First-principles data

Compound  Symmetry  Case  experiment  Theory  Remark  Result
BaGeP2  I-42d, tetragonal  -  -  PET-OMAD-S (machine-learned potential)  -  B_0 47 GPa
TaV2  P63/mmc  (10-10) surface, 13.1 Å film  bulk TaV2 (C14, P63/mmc): band gap 0 eV (a metal, no gap)  PBEsol  -  calculated band gap 0.00 eV
Ir-Ga-Al compound Ir3Ga2Al  P4/mmm, tetragonal  -  -  HSE06  doubtful: it includes the strain energy of another functional's geometry  formation energy -0.77 eV per atom
GdVO4  I41/a  (001) surface, 11.3 Å film  -  HSE06  -  maximum local spin moment 6.845 μB
Ti-Ir-Ga compound TiIr2Ga  I4/mmm, tetragonal  neutral point defect B_i, 32-atom supercell, referenced to the pure elements  -  r2SCAN-L  doubtful: it includes the strain energy of another functional's geometry  energy of formation 2.17 eV
ordered W0.8Mo0.2C  P-6m2, hexagonal  point defect Ta_W (site 1 of 2), sublattice concentration 1/16  -  r2SCAN  -  a-axis lattice constant 2.917 Å; cell length c 14.18 Å; average bond length at the dopant site (6 nearest neighbors) 2.233 Å; ΔV_atom/V_atom 0.457 %
Y2Ru4BCP2  C2/m  -  -  PET-OMAD-S (machine-learned potential)  -  B_0 192 GPa
Pd6ZnIn5  C2/m  (010) surface, 13.7 Å film  -  HISS  doubtful: the k-mesh, or the interpolation on it, may be too coarse  mean density of states in a window of roughly ±0.2 eV centred on E_F 0.320 states/eV per atom